gaseous SnH2(NMe2), name: (dimethylamido)dihydridotin by ωB97M-V//ωB97X-D3(BJ) (remark: spin-contaminated) → Sn 5p character of the vertically ionized orbital 57 %, Sn 5s character of the vertically ionized orbital 17 %, H 1s character of the vertically ionized orbital 14 %, N 2p character of the vertically ionized orbital 8 %, root-mean-square orbital radius r_rms of the electron removed by vertical ionization 1.8 Å
bare TiN(100) substrate compared with an amorphous Si3N4 substrate exposing 4.3 NH2 and 4.3 NH sites per nm², initial uptake of tricarbonyl(trimethylenemethane)ruthenium after the inhibitor bis(dimethylamino)dimethylsilane (100 Pa; a full layer wherever it stays), precursor supplied at 10 Pa by transition-state theory on optB88-vdW//r²SCAN+rVV10 (no better than guessing on published processes) (remark: r2SCAN+rVV10 missed its lab check on sticking probabilities; first steps on ideal surfaces, not a film's selectivity; one patch of a glass that a learned potential made; the limits are for a further step that takes 1 s or no time; the slab has a lower form; this approach missed its lab check on selectivity; uptake on TiN(100) may be too low) → lower limit of the base-10 logarithm of the rate of uptake on TiN(100) relative to that on Si3N4 at 150 °C -12.8, lower limit of the base-10 logarithm of the rate of uptake on TiN(100) relative to that on Si3N4 at 250 °C -12.1, lower limit of the base-10 logarithm of the rate of uptake on TiN(100) relative to that on Si3N4 at 350 °C -0.8, upper limit of the base-10 logarithm of the uptake rate on TiN(100) relative to Si3N4 at 150 °C 5.0, upper limit of the base-10 logarithm of the uptake rate on TiN(100) relative to Si3N4 at 250 °C 5.5, upper limit of the base-10 logarithm of the uptake rate on TiN(100) relative to Si3N4 at 350 °C 9.0
Ta(CH3O)N* dissociation into Ta(CH3O)* and N* on the N-terminated ε-TaN(10-11) surface by r²SCAN+rVV10//rev-vdW-DF2 (remark: the same calculation in rev-vdW-DF2 missed its lab check; the saddle has no imaginary mode on a rigid slab) → energy barrier for the surface reaction from the adsorbed initial state 1.43 eV
amorphous multicomponent oxide with In, Ga and Zn cations in a mole ratio of 1:1:4, Ga atom (bonded to 4 O; 2.31 Å from the defect) at an O vacancy (charge +2; the missing O was bonded to 1 Ga and 3 Zn; nearest metals Zn at 1.8 Å, Zn at 2.3 Å, Zn at 2.3 Å, Ga at 2.3 Å and Ga at 3.2 Å) by r2SCAN (remark: such values missed their lab check; a learned potential made the glass; includes a lasting rearrangement of the glass) → ⁷¹Ga quadrupole coupling constant (C_Q) 26.7 MHz, η (EFG) 0.59
CH2C(a) → CHC(a) + H(a) on the Mo(321) facet by RPBE//rev-vdW-DF2 (remark: not checked against measurements) → reaction energy with each species adsorbed separately -0.75 eV
the reaction Ni(CH3N(CH2)CH2CH2N(CH3)CH3)* → Ni* + CH3N(CH2)CH2CH2N(CH3)CH3* on Ni/Si-terminated NiSi(111) by optB88-vdW//rev-vdW-DF2 (remark: the same calculation in rev-vdW-DF2 missed its lab check; the surface itself rearranges) → energy barrier for the surface reaction from the adsorbed initial state 0.83 eV
hexagonal SnPt2Y [P6_3/mmc, #194], r2SCAN-relaxed structure by LAK → average Fermi velocity 6.95 ×10⁵ m/s
single Sb adatom on a freestanding 1T-HfS2 monolayer by HSE06 (remark: not checked against measurements) → binding energy of the free neutral atom to the sheet (positive if bound) 0.26 eV